formula	space group	theory	net magnetization [Bohr magnetons per atom]
Ca2AgSi3	Fmmm	r2SCAN	0.0